Computed values

- CaIr$_3$ (Cmcm): r2SCAN meta-GGA net spin moment 0.00 μB/atom
- Li2CdGeSe4 (Pmn21): r2SCAN+rVV10 net spin moment 0.00 μB/atom
- ordered ZnTe$_{0.75}$Se$_{0.25}$ (P$\bar{4}$3m): r2SCAN meta-GGA net spin moment 0.00 μB/atom
- MnCoGe$_2$ (P2$_1$): r2SCAN meta-GGA net spin moment 0.00 μB/atom
- TaMn2B4 (Immm): r2SCAN meta-GGA net spin moment 0.67 μB/atom
- Mg$_4$TaN$_4$ (P2$_1$/c): r2SCAN meta-GGA net spin moment 0.00 μB/atom
- NdRuSi2 (P21/m): r2SCAN meta-GGA (remark: 4f moments left out) net spin moment 0.00 μB/atom
- AgCu$_2$SbO$_4$ (C2/c): r2SCAN+rVV10 net spin moment 0.00 μB/atom
- CoSn$_2$ (I4/mcm): r2SCAN meta-GGA net spin moment 0.00 μB/atom
- Fe4SnSe3S2 (I4/mmm): r2SCAN+rVV10 net spin moment 0.00 μB/atom
- CsNa$_2$YBi$_2$ (P$\bar{4}$): r2SCAN meta-GGA net spin moment 0.00 μB/atom
- Ti$_2$VSiP$_5$ (Pnma): r2SCAN+rVV10 net spin moment 0.00 μB/atom
- BiTi2O6 (P-31m): r2SCAN+rVV10 net spin moment 0.00 μB/atom
- MgZnAlNbO6 (R3): r2SCAN meta-GGA net spin moment 0.00 μB/atom
- Ti$_2$VCoZnSi (Cmcm): r2SCAN meta-GGA (remark: the magnetic order is undecided) net spin moment 0.02 μB/atom
- Zn$_2$OSe (P4$_1$2$_1$2): r2SCAN+rVV10 net spin moment 0.00 μB/atom